Calculated properties

CH₃CH₂OH* dissociation into CH₂CH₂OH* + H* on the Rh(111) surface at an acac coverage of 1.9 nm⁻² (1.57 nm² cell, acac: acetylacetonate) was studied in rev-vdW-DF2 (remark: this method missed its lab check on clean surfaces' barriers), where its transition-state energy relative to the adsorbed reactant equals 0.73 eV and its Ea of the reverse step, with the products adsorbed apart as the reference equals 0.74 eV.
Within r2SCAN+rVV10//rev-vdW-DF2, the reaction Ir(Me-amd)(CO)2* → Ir(Me-amd)(CO)* + CO* on Ir(111) precovered with 6.2 CH3 per nm² (1.61 nm² cell, Me-amd: N,N'-dimethylacetamidinate) (remark: the same calculation in rev-vdW-DF2 missed its lab check on clean surfaces' barriers) is found to have a transition-state energy relative to the adsorbed reactant of 0.33 eV, a saddle-point energy with respect to the gaseous reactant of -2.07 eV and a change in transition-state energy from the clean surface, with both energies relative to the gas of 1.93 eV.
the reaction Ru(C6H6)(chd)* → Ru(cyclo[CH2CHCHCHCHCH])(C6H6)* + H* on Ru(10-15) precovered with 5.9 O per nm² (1.69 nm² cell, chd: 1,3-cyclohexadiene) was studied in optB88-vdW//rev-vdW-DF2 (remark: the same calculation in rev-vdW-DF2 missed its lab check on clean surfaces' barriers; the layer rearranges into a higher form than its reference, and a lower one may exist; an adsorbate's ring lies on the surface, and has nearly left its metal; the barrier may be far too high, as the path may not begin at the reactant's lowest pose; the search may have missed a lower arrangement of the layer; the barrier may be too low, as DFT didn't follow the whole path), where its transition-state energy relative to the adsorbed reactant equals 0.56 eV.